Calculated properties

HSE predicts that GeSiB2As4O13 [P21, #4] has a static dielectric constant of 4.5.

r2SCANh gives trirutile zinc tantalate a static dielectric constant of 37.8. In the lab, ZnTa2O6 (Pbcn) shows a static permittivity of 38 (ceramic, at microwave frequency).

PBE0 predicts that AcZrNbO6 [P21/c, #14] has a static dielectric constant of 35.9.

r2SCAN, with HSE06's ε∞ predicts that YRuO4 [P21/c, #14] has a static dielectric constant of 31.1.